DFT results

Ru(chd)(CO)₃* → Ru(cyclo[CH₂CHCHCHCHCH])(CO)₃* + H* on Ru(10-15) with 5.9 NH nm⁻² preadsorbed, 1.69 nm² cell, chd: 1,3-cyclohexadiene | harmonic transition-state theory on optB88-vdW//rev-vdW-DF2 (remark: the same calculation in rev-vdW-DF2 missed its lab check on clean surfaces' barriers; the layer rearranges into a higher form than its reference, and a lower one may exist; the search may have missed a lower arrangement of the layer; DFT didn't follow the whole path; may be too fast, as any rise to the separated fragments isn't counted) | log10 of the reactive uptake coefficient at 300 °C, excluding site blocking by the layer 0.0
reaction Ti(N(CH3)2)2Cl2* → Ti(CH3NCH2)(N(CH3)2)Cl2* + H* on Al-terminated Al3Ti(110) precovered with 2.9 N(CH3)2 per nm², A = 1.4 nm² | harmonic transition-state theory on optB88-vdW//rev-vdW-DF2 (remark: the same calculation in rev-vdW-DF2 missed its lab check on clean surfaces' barriers; the program warned about an electronic state; the layer rearranges into a higher form than its reference, and a lower one may exist; may be too fast, as any rise to the separated fragments isn't counted) | log10 of the reactive uptake coefficient at 300 °C, excluding site blocking by the layer -12.0
decomposition of surface-bound TaF₅ to surface-bound TaF₄ and F on Si-terminated TaSi₂(10-12) bearing an F precoverage of 15.7 per nm², A = 1.53 nm² | harmonic transition-state theory on RPBE//rev-vdW-DF2 (remark: the layer has a lower arrangement that the search missed; the surface itself rearranges; counts from the reactant's rearranged layer; the search may have missed a lower arrangement of the layer; may include a further rebuilding of the surface; any barrier to entering the layer is left out; may be too fast, as any rise to the separated fragments isn't counted) | log10 of the reactive uptake coefficient at 300 °C, excluding site blocking by the layer -14.2
reaction Co(iPr-dad)2* → Co(iPr-dad)* + iPr-dad* on Co/Si-terminated CoSi(100) precovered with 3.8 I per nm², 1.56 nm² cell, iPr-dad: 1,4-diisopropyl-1,4-diazabutadiene | harmonic transition-state theory on r²SCAN+rVV10//rev-vdW-DF2 (remark: the same calculation in rev-vdW-DF2 missed its lab check on clean surfaces' barriers; the barrier may be too high, as the path starts above the reactants' lowest state; the search may have missed a lower arrangement of the layer; a lower path may have been missed; any barrier to entering the layer is left out; DFT didn't follow the whole path; the slab's lower magnetic state isn't used; may be too fast, as any rise to the separated fragments isn't counted) | log10 of the reactive uptake coefficient at 300 °C, excluding site blocking by the layer -2.5
reaction Ir(EtCp)(chd)* → Ir(cyclo[CH2CHCHCHCHCH])(EtCp)* + H* on Ir(111) precovered with 1.2 (EtCp) per nm², 1.61 nm² cell, chd: 1,3-cyclohexadiene | harmonic transition-state theory on optB88-vdW//rev-vdW-DF2 (remark: the same calculation in rev-vdW-DF2 missed its lab check on clean surfaces' barriers; any barrier to entering the layer is left out; may be too fast, as any rise to the separated fragments isn't counted) | log10 of the reactive uptake coefficient at 300 °C, excluding site blocking by the layer -0.1
reaction Sc(Me-amd)3* → Sc(Me-amd)2* + Me-amd* on Al/Sc-terminated Al3Sc(111) precovered with 6.9 H per nm², 2.03 nm² cell, Me-amd: N,N'-dimethylacetamidinate | harmonic transition-state theory on RPBE//rev-vdW-DF2 (remark: the layer rearranges into a higher form than its reference, and a lower one may exist; the search may have missed a lower arrangement of the layer; may be too fast, as any rise to the separated fragments isn't counted) | log10 of the reactive uptake coefficient at 300 °C, excluding site blocking by the layer -20.7
surface reaction CH₃CH₂I_ads → C₂H₅_ads + I_ads on Mo(110) with 2.7 × 10¹⁴ cm⁻² of preadsorbed CH₂CHCH₂, A = 1.12 nm² | harmonic transition-state theory on r²SCAN+rVV10//rev-vdW-DF2 (remark: the same calculation in rev-vdW-DF2 missed its lab check on clean surfaces' barriers; any barrier to entering the layer is left out) | log10 of the reactive uptake coefficient at 300 °C, excluding site blocking by the layer 0.0
reaction Rh(EtCp)(cod)* → Rh(cod)* + (EtCp)* on Rh(111) precovered with 5.7 NH per nm², 1.57 nm² cell, cod: 1,5-cyclooctadiene | harmonic transition-state theory on optB88-vdW//rev-vdW-DF2 (remark: the same calculation in rev-vdW-DF2 missed its lab check on clean surfaces' barriers; any barrier to entering the layer is left out; the saddle is mainly another motion than the bond's breaking; may be too fast, as any rise to the separated fragments isn't counted) | log10 of the reactive uptake coefficient at 300 °C, excluding site blocking by the layer -5.2
reaction Ni(iPr-dad)2* → Ni(iPr-dad)* + iPr-dad* on Ni/Si-terminated NiSi(111) precovered with 2.6 H per nm², 1.54 nm² cell, iPr-dad: 1,4-diisopropyl-1,4-diazabutadiene | harmonic transition-state theory on optB88-vdW//rev-vdW-DF2 (remark: the same calculation in rev-vdW-DF2 missed its lab check on clean surfaces' barriers; the layer rearranges into a higher form than its reference, and a lower one may exist; any barrier to entering the layer is left out; DFT didn't follow the whole path; the saddle is mainly another motion than the bond's breaking; may be too fast, as any rise to the separated fragments isn't counted) | log10 of the reactive uptake coefficient at 300 °C, excluding site blocking by the layer -2.7
the reaction Ti(N(CH3)2)3(Cp)* → Ti(N(CH3)2)3* + (Cp)* on Si-terminated C54-TiSi2(111) precovered with 13.2 H per nm², 1.82 nm² cell | harmonic transition-state theory on rev-vdW-DF2 (remark: this method missed its lab check on clean surfaces' barriers; the surface itself rearranges; counts from the reactant's rearranged layer; the top may be too high, as its layer is in a higher form than the reactant's; the search may have missed a lower arrangement of the layer; may include a further rebuilding of the surface; may be too fast, as any rise to the separated fragments isn't counted) | log10 of the reactive uptake coefficient at 300 °C, excluding site blocking by the layer -12.8
the reaction TiCpCl3* → TiCpCl2* + Cl* on Al-terminated γ-TiAl(110) precovered with 7.3 CH3 per nm², 1.37 nm² cell | harmonic transition-state theory on r²SCAN+rVV10//rev-vdW-DF2 (remark: the same calculation in rev-vdW-DF2 missed its lab check on clean surfaces' barriers; the surface itself rearranges; the energy of spin polarization is rev-vdW-DF2's; counts from the reactant's rearranged layer; any barrier to entering the layer is left out; the slab's lower magnetic state isn't used; may be too fast, as any rise to the separated fragments isn't counted) | log10 of the reactive uptake coefficient at 300 °C, excluding site blocking by the layer -8.0
the reaction Si3H8* → SiH3SiH2SiH2* + H* on Ru/Si-terminated CsCl-type RuSi(110) precovered with 3.1 PF3 per nm², 0.97 nm² cell | harmonic transition-state theory on rev-vdW-DF2 (remark: this method missed its lab check on clean surfaces' barriers) | log10 of the reactive uptake coefficient at 300 °C, excluding site blocking by the layer 0.0
Al(CH₃)₂Cl* dissociation into Al(CH₃)₂* and Cl* on Al-terminated Al₃Ta(110) with 15.1 preadsorbed F atoms per nm², A = 1.4 nm² | harmonic transition-state theory on r²SCAN+rVV10//rev-vdW-DF2 (remark: the same calculation in rev-vdW-DF2 missed its lab check on clean surfaces' barriers; the layer has a lower arrangement that the search missed; the surface itself rearranges; counts from the reactant's rearranged layer; the search may have missed a lower arrangement of the layer; may include a further rebuilding of the surface; any barrier to entering the layer is left out; may be too fast, as any rise to the separated fragments isn't counted) | log10 of the reactive uptake coefficient at 300 °C, excluding site blocking by the layer 0.0
surface reaction Al(CH₃)₂Cl(ads) → Al(CH₃)₂(ads) + Cl(ads) on Al/Ni-terminated NiAl(110) initially covered with PF₃ at 3.2 per nm², A = 0.94 nm² | harmonic transition-state theory on RPBE//rev-vdW-DF2 (remark: no saddle was found on the path; may be too fast, as any rise to the separated fragments isn't counted) | log10 of the reactive uptake coefficient at 300 °C, excluding site blocking by the layer -14.3
SiH₂I₂* ⟶ SiHI₂* + H* on a 17.7 nm⁻² Pt-precovered, Si-terminated PtSi(011) surface (b < a < c), A = 1.58 nm² | harmonic transition-state theory on optB88-vdW//rev-vdW-DF2 (remark: the same calculation in rev-vdW-DF2 missed its lab check on clean surfaces' barriers; the saddle is mainly another motion than the bond's breaking) | log10 of the reactive sticking coefficient at 300 °C 0.0
SiH₃N(CH₃)₂* dissociation into SiH₂N(CH₃)₂* and H* on the Si-terminated (112) surface of tetragonal MoSi₂ with 5.6 preadsorbed I atoms per nm², A = 1.24 nm² | harmonic transition-state theory on optB88-vdW//rev-vdW-DF2 (remark: the same calculation in rev-vdW-DF2 missed its lab check on clean surfaces' barriers; the surface itself rearranges; the layer rearranges into a higher form than its reference, and a lower one may exist; the search may have missed a lower arrangement of the layer; any barrier to entering the layer is left out; may be too fast, as any rise to the separated fragments isn't counted) | log10 of the reactive uptake coefficient at 300 °C, excluding site blocking by the layer -8.3
transfer of a CH₃CH(CH₂)CH₃ ligand from adsorbed Al(CH₃CH(CH₂)CH₃)2(EtCp) to the Al-terminated Ni₂Al₃(10-11) surface, leaving Al(CH₃CH(CH₂)CH₃)(EtCp)* | harmonic transition-state theory on r²SCAN+rVV10//rev-vdW-DF2 (remark: the same calculation in rev-vdW-DF2 missed its lab check on barriers; the barrier may be too low, as DFT didn't follow the whole path) | log10 of the reactive sticking coefficient at 300 °C 0.0